Calculations on orthorhombic RuNiGaAl (space group Pmmm, #47) with PET-OMat-S (machine-learned potential) yield an E_form of -0.5 eV/atom.

With v2-sregTM, we obtain for hexagonal Sc3PtRh2Ga3 (space group P-62m, #189) an electronic DOS in a window of about ±0.2 eV centered on the Fermi energy of 0.680 states/eV per atom.

Calculations on orthorhombic KTlSeS (space group Ima2, #46) (+2.25% uniaxial strain parallel to [010]) with MS-PBEl yield an E_strain of 0.998 meV/atom and a stress along the uniaxial loading direction (positive for tension) of 0.504 GPa.

Calculations on thortveitite (scandium pyrosilicate) (space group C2/m, #12) (+2.4% (001) biaxial strain) with r²SCAN yield a distance from oxygen to the furthest atom in its first coordination sphere of 1.635 Å and an εzz (z normal to the (001) plane) of -2.375 %.

With MACE-MPA-0+D3(BJ) (machine-learned potential), we obtain for rhombohedral Y2ScAlS6 (space group R3, #146) a bulk elastic modulus of 81 GPa.

With MACE-MPA-0 (machine-learned potential), we obtain for HfZr2SiO8 (space group I-42m) (at 15 GPa) an atomic volume of 10 Å³ per atom.

Calculations on PbS2 (space group R-3m) with HSE06+D3(BJ) yield a calculated Eg of 0.0 eV.

With GGA-PBEsol, we obtain for trigonal MgCa2F6 (space group P-31m, #162) (-1.5% uniaxial strain parallel to [0001]) an E_strain of 0.475 meV/atom and a stress along the uniaxial loading direction (positive for tension) of -0.752 GPa.

Calculations on monoclinic K2LaBiTe4 (space group P2/m, #10) with PET-MAD-S 1.6 (machine-learned potential) yield an atomic volume of 38 Å³ per atom.

With GGA-PBEsol, we obtain for NaH3N3C3O3Cl (space group R3m) (remark: doubtful) an average electron effective mass of 5.69 m₀.

Calculations on tetragonal Ca4In (space group I4/m, #87) with PBEsol+D3(BJ)+SOC yield a calculated Eg of 0.0 eV.

With MACE-MPA-0 (machine-learned potential), we obtain for monoclinic Li2ZnSiSe2S2 (space group C2, #5) a Voigt–Reuss–Hill shear modulus of 18.01 GPa, a Young's modulus (Voigt–Reuss–Hill average) of 46.56 GPa, a ν (Hill average) of 0.293, a longitudinal wave velocity of the polycrystalline aggregate of 4.390 km/s, a polycrystalline transverse sound velocity of 2.377 km/s and a θD^el of 284.2 K.